With DFT (r2SCAN), we obtain for CdCl2-type cadmium(II) bromide (R-3m, no. 166) an electronic permittivity of 3.83.